Calculated properties

VAgGa (P4/nmm) by DFT (r2SCAN) -> electrons per atom (filled shells, Ga 4p) 2.5, band centre from the Fermi level (filled shells, Ga 4p) -3.32 eV
RbPd(SO4)2 (P-1) by DFT (r2SCAN) -> electrons per atom (filled shells, Rb 4p) 6.0, band centre from the valence band top (filled shells, Rb 4p) -8.18 eV, electrons per atom (filled shells, Pd 4d) 8.3, band centre from the valence band top (filled shells, Pd 4d) -2.05 eV, electrons per atom (filled shells, S 3p) 1.2, band centre from the valence band top (filled shells, S 3p) -6.31 eV
W5Ir6Pt (Immm) by DFT (r2SCAN) -> electrons per atom (filled shells, W 5d) 4.9, band centre from the Fermi level (filled shells, W 5d) -3.50 eV, electrons per atom (filled shells, Ir 5d) 7.9, band centre from the Fermi level (filled shells, Ir 5d) -3.81 eV, electrons per atom (filled shells, Pt 5d) 8.8, band centre from the Fermi level (filled shells, Pt 5d) -4.38 eV
Sc2FeAuC (P4/mmm) by DFT (r2SCAN) -> electrons per atom (filled shells, C 2p) 3.6, band centre from the Fermi level (filled shells, C 2p) -3.36 eV
YRh3P2 (C2/m) by DFT (r2SCAN) -> electrons per atom (filled shells, Y 4d) 2.1, band centre from the Fermi level (filled shells, Y 4d) -3.25 eV, electrons per atom (filled shells, Rh 4d) 8.3, band centre from the Fermi level (filled shells, Rh 4d) -3.23 eV, electrons per atom (filled shells, P 3p) 3.5, band centre from the Fermi level (filled shells, P 3p) -5.11 eV
La4GeTe3 (I4/mmm) by r²SCAN+rVV10 -> electrons per atom (filled shells, La 5d) 2.1, electrons per atom (filled shells, La 4f) 0.2, band centre from the Fermi level (filled shells, La 4f) -2.04 eV, electrons per atom (filled shells, Ge 4s) 1.4, band centre from the Fermi level (filled shells, Ge 4s) -7.73 eV, electrons per atom (filled shells, Ge 4p) 3.1
Pd6BiTe (P4/mmm) by DFT (r2SCAN) -> electrons per atom (filled shells, Te 5s) 1.8, band centre from the Fermi level (filled shells, Te 5s) -12.30 eV, electrons per atom (filled shells, Te 5p) 3.9, band centre from the Fermi level (filled shells, Te 5p) -4.94 eV
Cs2UTeI5 (I4mm) by r²SCAN+U -> electrons per atom (filled shells, Cs 5p) 6.0, band centre from the valence band top (filled shells, Cs 5p) -8.18 eV, electrons per atom (filled shells, U 6d) 2.6, electrons per atom (filled shells, U 5f) 2.8, band centre from the valence band top (filled shells, U 5f) -1.19 eV, electrons per atom (filled shells, Te 5s) 1.8
C12H9N3O2S (P-1) by r²SCAN+rVV10 -> electrons per atom (filled shells, C 2p) 2.6, band centre from the valence band top (filled shells, C 2p) -5.62 eV, electrons per atom (filled shells, H 1s) 0.7, band centre from the valence band top (filled shells, H 1s) -6.49 eV, electrons per atom (filled shells, O 2p) 4.3, band centre from the valence band top (filled shells, O 2p) -6.10 eV
CrFe2AlB4 (Pmmm) by DFT (r2SCAN) -> electrons per atom (filled shells, B 2p) 2.6, band centre from the Fermi level (filled shells, B 2p) -6.14 eV
Ba2Au6GeSi (C2/m) by DFT (r2SCAN) -> electrons per atom (filled shells, Ge 4p) 3.4, band centre from the Fermi level (filled shells, Ge 4p) -3.71 eV, electrons per atom (filled shells, Si 3p) 3.3, band centre from the Fermi level (filled shells, Si 3p) -4.42 eV
GeTaS3 (Pnma) by r²SCAN+rVV10 -> electrons per atom (filled shells, Ge 4s) 1.8, band centre from the Fermi level (filled shells, Ge 4s) -7.23 eV, electrons per atom (filled shells, Ge 4p) 1.9, electrons per atom (filled shells, Ta 5d) 3.8, electrons per atom (filled shells, S 3p) 4.4, band centre from the Fermi level (filled shells, S 3p) -3.96 eV
Ac2PuN4 (I4/mmm) by DFT (r2SCAN) -> electrons per atom (filled shells, Ac 6d) 1.2, band centre from the Fermi level (filled shells, Ac 6d) -3.01 eV, electrons per atom (filled shells, Ac 5f) 0.4, band centre from the Fermi level (filled shells, Ac 5f) -2.65 eV, electrons per atom (filled shells, Pu 6d) 1.7, band centre from the Fermi level (filled shells, Pu 6d) -3.94 eV
Cs2TeO3 (P321) by r²SCAN+rVV10 -> electrons per atom (filled shells, Cs 5p) 5.9, band centre from the valence band top (filled shells, Cs 5p) -6.72 eV, electrons per atom (filled shells, Te 5s) 1.2, band centre from the valence band top (filled shells, Te 5s) -7.95 eV, electrons per atom (filled shells, Te 5p) 2.1, band centre from the valence band top (filled shells, Te 5p) -3.37 eV
V2IrPd (P4/mmm) by DFT (r2SCAN) -> electrons per atom (filled shells, V 3d) 3.8, band centre from the Fermi level (filled shells, V 3d) -1.86 eV, electrons per atom (filled shells, Ir 5d) 7.9, band centre from the Fermi level (filled shells, Ir 5d) -3.67 eV, electrons per atom (filled shells, Pd 4d) 9.2, band centre from the Fermi level (filled shells, Pd 4d) -3.77 eV
Fr2TlMo3F12 (R-3m) by r²SCAN+U -> electrons per atom (filled shells, F 2p) 5.6, band centre from the valence band top (filled shells, F 2p) -4.61 eV
C12H12FeN10O2 (P21/c) by r²SCAN+rVV10 -> electrons per atom (filled shells, N 2p) 3.1, band centre from the valence band top (filled shells, N 2p) -5.52 eV, electrons per atom (filled shells, H 1s) 0.6, band centre from the valence band top (filled shells, H 1s) -7.58 eV
KCu2TcBr8 (P-1) by r²SCAN+U+rVV10 -> electrons per atom (filled shells, K 3p) 6.0, band centre from the valence band top (filled shells, K 3p) -12.74 eV, electrons per atom (filled shells, Cu 3d) 9.7, band centre from the valence band top (filled shells, Cu 3d) -2.53 eV, electrons per atom (filled shells, Tc 4d) 5.3, band centre from the valence band top (filled shells, Tc 4d) -2.94 eV
Ti3VC4 (I4/mmm) by DFT (r2SCAN) -> electrons per atom (filled shells, Ti 3d) 2.7, electrons per atom (filled shells, V 3d) 3.7, band centre from the Fermi level (filled shells, V 3d) -3.47 eV, electrons per atom (filled shells, C 2p) 3.3, band centre from the Fermi level (filled shells, C 2p) -3.64 eV
Pd3AuBi6Sb2 (R-3) by r²SCAN+rVV10 -> electrons per atom (filled shells, Pd 4d) 9.2, band centre from the Fermi level (filled shells, Pd 4d) -3.59 eV, electrons per atom (filled shells, Au 5d) 9.5, band centre from the Fermi level (filled shells, Au 5d) -5.26 eV, electrons per atom (filled shells, Bi 6s) 1.8, band centre from the Fermi level (filled shells, Bi 6s) -11.02 eV
KZnInCl4 (P21/m) by r²SCAN+rVV10 -> electrons per atom (filled shells, K 3p) 6.0, band centre from the valence band top (filled shells, K 3p) -12.48 eV, electrons per atom (filled shells, Zn 3d) 10, band centre from the valence band top (filled shells, Zn 3d) -5.90 eV, electrons per atom (filled shells, In 5s) 1.9, band centre from the valence band top (filled shells, In 5s) -1.70 eV
Ti2Nb4In3C3 (C2/c) by DFT (r2SCAN) -> electrons per atom (filled shells, In 5p) 2.2, band centre from the Fermi level (filled shells, In 5p) -3.24 eV, electrons per atom (filled shells, C 2p) 3.2, band centre from the Fermi level (filled shells, C 2p) -4.43 eV
TlCrGeS3 (P21/m) by DFT (r2SCAN) -> electrons per atom (filled shells, Tl 6s) 1.8, band centre from the valence band top (filled shells, Tl 6s) -5.59 eV, electrons per atom (filled shells, Tl 6p) 0.9, electrons per atom (filled shells, Cr 3d) 4.7, band centre from the valence band top (filled shells, Cr 3d) -2.90 eV, electrons per atom (filled shells, Ge 4s) 1.6
ScZr2NbZn8 (R3m) by DFT (r2SCAN) -> electrons per atom (filled shells, Sc 3d) 2.2, band centre from the Fermi level (filled shells, Sc 3d) -1.26 eV, electrons per atom (filled shells, Zr 4d) 3.6, band centre from the Fermi level (filled shells, Zr 4d) -1.58 eV, electrons per atom (filled shells, Nb 4d) 4.8, band centre from the Fermi level (filled shells, Nb 4d) -1.45 eV